Simulation summary

We ran rev-vdW-DF2 on Hf(OiPr)4 adsorbed on bare Ru(0001) (coverage 0.63 per nm², intact) and found that its shortest bond length between an Hf atom of the adsorbate and an Ru atom of the surface is 2.59 Å.